compound & space group & case & theory & remark & result \\
\hline
romarchite (SnO) & - & Hf substitutional on Sn (Hf_Sn) & DD-RSH-CAM & a further charge may be stable; this method missed its lab check & lowest stable charge state q 0.00 e \\
anatase TiO2 with 2 Er for Ti and 1 O vacancy in 16 formula units & - & lowest arrangement found, stress-free, space group Pm, the ideal anatase cell's axes a ≤ b & DFT (LDA) & not checked against measurements; the anatase cell is probably only metastable; functionals disagree on whether it's polar; the cell is polar, so this may be a frozen ferroelectric's response; includes local shifts around the defects & polarization P from ionic displacements and formal charges 2.2 μC/cm² \\
N on O's site in amorphous In-Ga-Zn oxide (In:Ga:Zn = 1:2:1) & - & at an O site originally bonded to Zn at 1.99 Å, In at 2.16 Å, Ga at 2.18 Å, In at 2.23 Å, Fermi level at the conduction band minimum, against ½N2 and ½O2 & DFT-r2SCAN & a learned potential made the glass; not checked against measurements, and a related check on crystals missed; a single hole may be bound too weakly; one site in one model & defect formation energy E^f[X^q] for q = 0 4.46 eV \\
Al₂O₃(0001) (α phase, bare surface) & - & ligand transfer O* + SiF4 → O-SiF3* + F*, which hands F to a top Al atom (originally bonded to 3 O), 1.37 nm² surface cell & ωB97M-V//r2SCAN+rVV10 & not checked against measurements; the saddle may be that of another motion & energy barrier from the adsorbed state 0.42 eV; transition-state energy relative to the separated reactants -1.84 eV; Ea,rev 1.42 eV \\
LuRuGe & Pnma & r2SCAN structure, axes b < a < c & HSE06 + Boltzmann transport with a constant relaxation time & the same calculation in r2SCAN missed its lab check on Hall coefficients for a constant mean free path; so anisotropic that a polycrystal's value can lie far from the mean & ordinary Hall coefficient for B ∥ a and ωcτ ≪ 1 at 295 K (RH < 0 for electrons) 1.06 ×10⁻¹⁰ m³/C; ordinary Hall coefficient for B ∥ b and ωcτ ≪ 1 at 295 K (RH < 0 for electrons) 7.18 ×10⁻¹⁰ m³/C; ordinary part of the weak-field Hall coefficient at 295 K for H//c (RH < 0 if electron-like) 3.81 ×10⁻¹⁰ m³/C; directionally averaged low-field Hall coefficient R0 at T = 295 K 4.02 ×10⁻¹⁰ m³/C \\
the reaction CH2* → CH* + H* on Al/Ni-terminated NiAl(110) & - & - & harmonic transition-state theory on r2SCAN+rVV10//rev-vdW-DF2 & the same calculation in rev-vdW-DF2 missed its lab check on barriers & log10 of the forward rate constant in s⁻¹ at 200 °C 10.8; log10 of the forward rate constant in s⁻¹ at 300 °C 11.2; log10 of the forward rate constant in s⁻¹ at 400 °C 11.5; log10 of the reverse rate constant in s⁻¹ at 300 °C, per site at unit coverages 7.1 \\
Sn4/Cu(111) & - & unreacted adsorbed state & RPBE & the same calculation in r2SCAN+rVV10 missed its lab check; a larger cell may hold a lower, longer shape & energy of the heaped or upright form less the flat-lying form 0.79 eV \\
amorphous SiO2 with 4.1 OH per nm² & - & reaction [C8H11O2Si]* + Ru(tmm)(CO)3 → [C8H11O2Si]Ru(tmm)(CO)2* + CO (Ru(tmm)(CO)3 = tricarbonyl(trimethylenemethane)ruthenium) at a full inhibitor layer of trimethoxy(phenyl)silane (bound by SiPh(OMe)3 + H* → SiC8H11O2* + CH4O; 2.1 per nm²), less one molecule per cell,, 1.45 nm² cell, gas at 10 Pa & transition-state theory on optB88-vdW//r2SCAN+rVV10 & not checked against measurements; an unconfirmed saddle; one patch of a glass that a learned potential made; the reference layer relaxed to a lower form; the separated products may be too high; the slab has a lower form; with estimated vibrations & log10 of the net rate per site in s⁻¹ at 150 °C, ignoring competing reactions -18.8; log10 of the net rate per site in s⁻¹ at 250 °C, ignoring competing reactions -15.6; log10 of the net rate per site in s⁻¹ at 350 °C, ignoring competing reactions -13.3 \\
LiRuSn₄ & I4/mcm & relaxed using the r2SCAN functional & r2SCAN + SOC & - & ⟨vF⟩ 5.43 ×10⁵ m/s \\
gaseous Ru(acac)2(CO)2 & - & name: bis(acetylacetonato)dicarbonylruthenium & ωB97M-V//ωB97X-D3(BJ) & - & ruthenium 4d content of the orbital containing the added electron in the relaxed negative ion 66 %; oxygen 2p content of the orbital containing the added electron in the relaxed negative ion 15 %; ruthenium 5s content of the orbital containing the added electron in the relaxed negative ion 6 %; carbon 2p content of the orbital containing the added electron in the relaxed negative ion 5 %; √⟨r²⟩ of the excess-electron orbital at the anion's equilibrium structure 1.7 Å \\
SiO2 on the polar faces of 4H-SiC (model 2) & - & Si atom (bonded to 4 O at 1.59 to 1.62 Å; 4.7 Å into the amorphous SiO2 from the interface at the Si face (0001) of 4H-SiC) in a stack & PBEsol ΔSCF on HSE06 geometries & atoms' shifts narrowly missed their lab check; one small model of the interface; the frozen core made Si's shifts 12% too large in test molecules; includes this model's interface dipole & Si 2p chemical shift from the average binding energy in the bulk-like region of the 4H-SiC 2.29 eV; initial-state Si 2p binding-energy shift, referenced to the average in the 4H-SiC interior 0.69 eV; core-hole screening contribution to the Si 2p shift with respect to the average line in the interior of the 4H-SiC 1.60 eV \\
the reaction SiCl3I* → SiCl3* + I* on Si-terminated HfSi(210) (axes b < c < a) & - & - & optB88-vdW//rev-vdW-DF2 & the same calculation in rev-vdW-DF2 missed its lab check; the barrier may be too low, as DFT didn't follow the whole path; it probably has a faster way to split & apparent activation energy relative to the gas-phase reactant -2.10 eV \\
a-In–Ga–Zn–O with cation ratio In:Ga:Zn = 1:3:6 & - & O atom (bonded to 1 In and 2 Zn at 1.91 to 2.07 Å), pristine, quenched model 4 & r2SCAN with semicore states & such values missed their lab check; a learned potential made the glass & C_Q(¹⁷O) 4.71 MHz \\
the gas-phase reaction SiI3CH2CHCH2 → SiI2CHCHCH2 + HI & - & - & r2SCAN+rVV10//PBE0-D3(BJ) & the same calculation in ωB97M-V missed its lab check on main-group barriers; the saddle lies below the separated products & Eyring activation enthalpy at 298 K (single step) 259.4 kJ/mol \\
solid In(C17H32N3)(Me)2 (C17H32N3 has SMILES CCN(CC)C(=NC1CCCCC1)[N-]C1CCCCC1) & - & molecular crystal, C2/c symmetry, primitive-cell Z = 2, hypothetical structure with the Al analogue as template & r2SCAN-D4//rev-vdW-DF2 & the same calculation in rev-vdW-DF2 missed its lab check on differences between like compounds; the real compound may be bridged, and far less volatile & static-lattice sublimation energy 116.6 kJ/mol; latent heat of sublimation at 298 K, estimated by subtracting 2RT from the static energy 111.7 kJ/mol; D4 dispersion contribution to the static sublimation energy 81.2 kJ/mol \\
the aqueous reaction HF + Si(SiH3)3(SiH2OH) → SiH2F(OH) + SiH(SiH3)3 & - & undissociated molecules at 1 mol/L in pure water, no explicit solvent & ωB97M-V/C-PCM//B3LYP-D4 & checked against only a few measurements & ΔG_rxn at 25 °C -139.7 kJ/mol \\
loss of one H atom from adsorbed CNH₂ to the Ir(111) surface, leaving CNH* and H* & - & - & r2SCAN+rVV10//rev-vdW-DF2 & not checked against measurements & ΔE_rxn (species adsorbed separately) 0.44 eV \\
the aqueous cleavage of the Si-Sn bond of Si(OH)3-SnH3 (a cluster model of SiGeSn) by HF & - & 3 further explicit waters, etchant at 1 mol/L, associative path & ωB97M-V/C-PCM//B3LYP-D4 & this method missed its lab check; the change with temperature is unreliable & lg(k/s⁻¹) per bond from Eyring theory at 80 °C and c(etchant) = 1 mol/L 2.3 \\
GaN & - & interstitial H (Hᵢ), overall spin moment 1 μB when the defect charge is 0, 0 μB when it is -1 & DFT-r2SCAN & one charge is never the lowest (negative U); such values missed their lab check & energy released on relaxing charge state 0 from the equilibrium geometry of charge state -1 to its own 0.76 eV; Huang–Rhys S of the final charge state 0 after a vertical transition at the geometry of charge state -1 19; effective phonon energy ħΩ in charge state 0, along the 0/-1 configuration coordinate 35 meV; energy released on relaxing charge state -1 from the equilibrium geometry of charge state 0 to its own 0.94 eV; Huang–Rhys S of the final charge state -1 after a vertical transition at the geometry of charge state 0 21; effective phonon energy ħΩ in charge state -1, along the 0/-1 configuration coordinate 41 meV \\
amorphous oxide of In and Ga in the atomic ratio 3:1 & - & H atom (of a hydroxyl; nearest O at 0.972 and 2.53 Å; its O has In at 2.15 Å (which has 6 O), In at 2.19 Å (5 O)) at interstitial H (charge -1; as a hydroxyl; nearest metals In at 2.6 Å, In at 2.6 Å, In at 3.2 Å, Ga at 3.2 Å and In at 3.3 Å) & LAK on r2SCAN geometries & such values missed their lab check, which had only other elements; a learned potential made the glass; it may ionize in a larger cell; metals trap two of the electrons, and in HSE06 such forms are almost never as stable as charge +1 & ²H C_Q 0.286 MHz; asymmetry parameter η of the electric field gradient tensor 0.04 \\
Y-doped m-HfO₂ (space group P21/c), 6.25 cat.% Y, with 1.56% compensating and 1.56% uncompensated vacancies on the O sites & - & fully relaxed, single Hf₃₀Y₂O₆₂ SQS & r2SCAN+rVV10 & not checked against measurements & tr(ε^S)/3 (static, relative) 17.4; ε∞ (mean) 4.72; ε_min^S (static, smallest principal value) 14.5; intermediate principal low-frequency dielectric constant at constant strain, ionic plus electronic 18.1; largest principal low-frequency dielectric constant, clamped (fixed strain) 19.5 \\
reversible dissociation of C₉H₇NO(aq) to C₉H₆NO⁻(aq) and H⁺(aq) & - & ligand, in any protonation state: 8-hydroxyquinolinate & r2SCAN-D4/SMD//B3LYP-D4 with no outer waters and a literature proton hydration energy & the same calculation in ωB97M-V/SMD missed its lab check; the method's mean absolute error on like measurements is 3.4 log units & negative base-10 logarithm of the acid dissociation constant at 25 °C 14.5 \\
a-In–Ga–Zn–O with cation ratio In:Ga:Zn = 2:1:1 & - & O atom (bonded to 1 In, 1 Ga and 1 Zn; to 1 In, 2 Ga and 1 Zn without the defect; 2.56 Å from the defect) at an O vacancy (charge 0; the missing O was bonded to 1 In, 1 Ga and 1 Zn; nearest metals Zn at 1.5 Å, Ga at 1.7 Å, In at 2.1 Å, Ga at 2.9 Å and Zn at 3.5 Å) & DFT-r2SCAN & not checked against measurements; a learned potential made the glass; with the core hole its sign may differ & O 1s binding energy shift in the initial-state approximation, relative to the O mean in the pristine film 0.12 eV; initial-state chemical shift of the O 1s XPS binding energy from the same atom's defect-free value -0.06 eV \\
gaseous TaCl4(StBu) & - & name: (tert-butanethiolato)tetrachlorotantalum & ωB97M-V//ωB97X-D3(BJ) & - & S 3p character of the orbital vacated on vertical ionization 74 %; Cl 3p character of the orbital vacated on vertical ionization 12 %; Ta 5d character of the orbital vacated on vertical ionization 8 %; RMS radius of the vertically ionized orbital 1.9 Å \\